First-principles data

Task: estimate the r²SCAN result for RhAlO2 (space group P63/mmc).
Answer: average spin moment ms per Rh site including the moments it induces 0.36 μ_B